* hydrogenated amorphous silicon carbonitride (SiCN:H) with 39% H (modelled as Si36N22C28H54), reaction Si-CH3 + CH3OH → Si-OCH3 + CH4 of one molecule with one Si-CH3 bond, at one 1.86 Å bond picked as typical, with the attacked Si bonded to 3 N and 1 C, and the leaving C to 3 H and 1 Si at angles of 109°, 112° and 113° to the bond: PBE0-D3(BJ) on r2SCAN+rVV10 geometries (remark: the glass is a bond-switching model) calculated HOMO–LUMO gap at Γ of the initial molecule-free cell 5.49 eV, calculated reactant-state energy gap of the cell at the Gamma point (molecule alongside) 5.52 eV, calculated zone-center band gap of the transition-state supercell 5.50 eV, calculated supercell band gap at Γ in the product state 5.53 eV
* hydrogenated a-SiC containing 42 atom % H (Si40C44H60 supercell), reaction Si-CH3 + H2O → Si-OH + CH4 of one molecule with one Si-CH3 bond, at one 1.88 Å bond picked as typical, with the attacked Si bonded to 1 H and 3 C, and the leaving C to 3 H and 1 Si at angles of 109°, 111° and 115° to the bond: r2SCAN+rVV10 (remark: the glass is a bond-switching model) calculated HOMO–LUMO gap at Γ of the initial molecule-free cell 3.07 eV, calculated reactant-state energy gap of the cell at the Gamma point (molecule alongside) 3.03 eV, calculated zone-center band gap of the transition-state supercell 3.03 eV, calculated supercell band gap at Γ in the product state 3.05 eV
* amorphous Si2N2O network, reaction Si-O + NH3 → Si-NH2 + H-O of one molecule with one Si-O bond, at one 1.61 Å bond picked as typical, with the attacked Si bonded to 3 O and 1 N, and the leaving O to 2 Si at an angle of 122° to the bond: PBE0-D3(BJ) on r2SCAN+rVV10 geometries (remark: a learned potential made the glass; the attacked bond doesn't fully break) calculated zone-center band gap of the transition-state supercell 5.99 eV, calculated supercell band gap at Γ in the product state 5.98 eV
* amorphous ZrO2 network, reaction Zr-O + H2 → Zr-H + H-O of one molecule with one Zr-O bond, at one 2.02 Å bond picked as typical, with the attacked Zr bonded to 7 O, and the leaving O to 3 Zr at angles of 107° and 145° to the bond: r2SCAN+rVV10 (remark: a learned potential made the glass; the attacked bond doesn't fully break) calculated zone-center band gap of the transition-state supercell 3.25 eV, calculated supercell band gap at Γ in the product state 3.74 eV
* a-SiO2 (1 OH per 6 Si, Si36O75H6 supercell), reaction Si-OH + H2O → Si-OH + H2O of one molecule with one Si-OH bond, at one 1.62 Å bond picked as typical, with the attacked Si bonded to 4 O, and the leaving O to 1 H and 1 Si at an angle of 118° to the bond: PBE0-D3(BJ) on r2SCAN+rVV10 geometries (remark: the glass is a bond-switching model; the highest of 2 saddles) calculated zone-center band gap of the transition-state supercell 7.75 eV
* amorphous Al2O3 network, reaction Al-O + HCl → Al-Cl + H-O of one molecule with one Al-O bond, at one 1.79 Å bond picked as typical, with the attacked Al bonded to 4 O, and the leaving O to 3 Al at angles of 125° and 134° to the bond: PBE0-D3(BJ) on r2SCAN+rVV10 geometries (remark: a learned potential made the glass; the molecule falls apart with no barrier) calculated supercell band gap at Γ in the product state 6.16 eV
* porous organosilicate glass (SiCOH) with two methyl groups to three Si (modelled as Si27C18O45H54), reaction Si-CH3 + HCl → Si-Cl + CH4 of one molecule with one Si-CH3 bond, at one 1.84 Å bond picked for a low transition state, with the attacked Si bonded to O at 1.61, O at 1.63, O at 1.63 and C at 1.84 Å, and the leaving C to 3 H and 1 Si at angles of 111°, 111° and 112° to the bond: PBE0-D3(BJ) on r2SCAN+rVV10 geometries (remark: the glass is a bond-switching model) calculated HOMO–LUMO gap at Γ of the initial molecule-free cell 7.70 eV, calculated reactant-state energy gap of the cell at the Gamma point (molecule alongside) 7.69 eV, calculated zone-center band gap of the transition-state supercell 6.42 eV, calculated supercell band gap at Γ in the product state 7.73 eV
* phosphosilicate glass with one P to eight Si (modelled as Si32P4O74), reaction P-O + H2 → P-H + H-O of one molecule with one P-O bond, at one 1.55 Å bond picked for a low transition state, with the attacked P bonded to 4 O, and the leaving O to 1 P and 1 Si at an angle of 147° to the bond: PBE0-D3(BJ) on r2SCAN+rVV10 geometries (remark: the glass is a bond-switching model; the highest of 2 saddles; the H passes by way of another atom; a higher saddle may lie on the way) calculated zone-center band gap of the transition-state supercell 6.07 eV